Calculated properties

Calculations on Sr4NaB3N6 [Im-3m] with r²SCAN yield a VRH shear modulus G of 44.00 GPa, a Hill-averaged Young's modulus of 111.3 GPa, a C11 of 159.5 GPa, a C12 of 38.78 GPa, a C44 of 35.53 GPa and a polycrystalline Poisson's ratio ν (Hill average) of 0.265.
Calculations on H3SeBr [R3m] with HSE06+D3 yield a VRH shear modulus G of 6.66 GPa, a Hill-averaged Young's modulus of 16.94 GPa, a C11 of 32.27 GPa, a C12 of 12.33 GPa, a C13 of 10.63 GPa and a C33 of 9.30 GPa.
With rVV10, we obtain for Y2O2BrI [P4mm] a VRH shear modulus G of 24.87 GPa, a Hill-averaged Young's modulus of 61.51 GPa, a C11 of 134.3 GPa, a C12 of 32.61 GPa and a C13 of 17.44 GPa.
With SevenNet-0 (machine-learned potential), we obtain for NiRuY2 [P4/mmm] a VRH shear modulus G of 24.86 GPa, a Hill-averaged Young's modulus of 69.19 GPa, a C11 of 164.2 GPa, a C12 of 86.91 GPa, a C13 of 81.10 GPa and a C33 of 136.2 GPa.
Calculations on UCe3B3C5 [Pmm2] with SevenNet-0 (machine-learned potential) yield a VRH shear modulus G of 62.98 GPa, a Hill-averaged Young's modulus of 164.7 GPa, a Γ-point frequency of the computational cell's topmost phonon branch of 997.8 1/cm, a polycrystalline Poisson's ratio ν (Hill average) of 0.307, a polycrystalline longitudinal elastic wave velocity vl of 5.258 km/s and a transverse acoustic velocity vT in polycrystalline form of 2.775 km/s.
Calculations on Fe3Pt5Co2 [P2/m] with EAM (force field) yield a VRH shear modulus G of 60.78 GPa, a Hill-averaged Young's modulus of 167.1 GPa, a Γ-point frequency of the computational cell's topmost phonon branch of 238.3 1/cm, a polycrystalline Poisson's ratio ν (Hill average) of 0.375, a polycrystalline longitudinal elastic wave velocity vl of 4.314 km/s and a transverse acoustic velocity vT in polycrystalline form of 1.931 km/s.
Calculations on Co2Pt2Ni3 [R-3m] with SevenNet-0 (machine-learned potential) yield a VRH shear modulus G of 56.04 GPa, a Hill-averaged Young's modulus of 155.8 GPa, a C11 of 361.2 GPa, a C12 of 209.9 GPa, a C13 of 154.1 GPa and a C33 of 367.0 GPa.
Calculations on MoW2SeS3Te2 [Cm] with PET-OMAD-S+D3(BJ) (machine-learned potential) yield a VRH shear modulus G of 50.43 GPa, a Hill-averaged Young's modulus of 123.5 GPa, a Γ-point frequency of the computational cell's topmost phonon branch of 410.7 1/cm, an E_mix (ref. W2MoS4Te2 and W2MoSe4Te2, both Cm) of -5.742 meV per atom and a polycrystalline Poisson's ratio ν (Hill average) of 0.224.
Calculations on Zn3Au3Ti [R-3] with r²SCAN (remark: doubtful) yield a VRH shear modulus G of 36.95 GPa, a Hill-averaged Young's modulus of 100.5 GPa, a C11 of 161.2 GPa, a C12 of 90.29 GPa, a C13 of 97.74 GPa and a C33 of 185.2 GPa.
Calculations on Cu3Al2Mo [C2] with EAM (force field) (remark: doubtful: it relaxed to a cell whose proportions differ from the given one's by over 8%) yield a VRH shear modulus G of 25.22 GPa, a Hill-averaged Young's modulus of 68.99 GPa, a Γ-point frequency of the computational cell's topmost phonon branch of 282.0 1/cm, an E_mix (ref. MoAl5 and MoCu5, both R32) of -132.1 meV per atom, a polycrystalline Poisson's ratio ν (Hill average) of 0.368 and a polycrystalline longitudinal elastic wave velocity vl of 4.324 km/s.
Calculations on AlCo3Zr2 [P63/mmc] with PET-OMat-S (machine-learned potential) yield a VRH shear modulus G of 70.97 GPa, a Hill-averaged Young's modulus of 185.6 GPa, a C11 of 293.8 GPa, a C12 of 76.73 GPa, a C13 of 102.6 GPa and a C33 of 293.4 GPa.
With r²SCAN, we obtain for NiCs2Cl5 [I4mm] a VRH shear modulus G of 6.21 GPa, a Hill-averaged Young's modulus of 15.96 GPa, a C11 of 18.52 GPa, a C12 of 7.23 GPa, a C13 of 10.03 GPa and a C33 of 20.04 GPa.
Calculations on HfSc2SiO7 [Cm] with GGA-PBEsol yield a VRH shear modulus G of 45.10 GPa, a Hill-averaged Young's modulus of 121.2 GPa and a polycrystalline Poisson's ratio ν (Hill average) of 0.343.
With PET-OMat-S (machine-learned potential), we obtain for BaMg2AuZn [I4mm] a VRH shear modulus G of 12.97 GPa, a Hill-averaged Young's modulus of 34.97 GPa, a C11 of 46.48 GPa, a C12 of 34.10 GPa, a C13 of 32.27 GPa and a C33 of 54.41 GPa.
Calculations on Ru2Ni6Si3Ge [Pm] with PET-OMat-S (machine-learned potential) yield a VRH shear modulus G of 65.63 GPa, a Hill-averaged Young's modulus of 177.6 GPa, a Γ-point frequency of the computational cell's topmost phonon branch of 402.8 1/cm, an E_mix (ref. RuNi3Ge2 and RuNi3Si2, both Pmc21) of -4.234 meV per atom, a polycrystalline Poisson's ratio ν (Hill average) of 0.353 and a polycrystalline longitudinal elastic wave velocity vl of 5.919 km/s.
With r²SCAN, we obtain for WZr2Si2 [P4/mbm] (remark: doubtful: the k-mesh, or the interpolation on it, may be too coarse) a VRH shear modulus G of 116.2 GPa, a Hill-averaged Young's modulus of 287.0 GPa, a C11 of 326.7 GPa and a C12 of 134.8 GPa.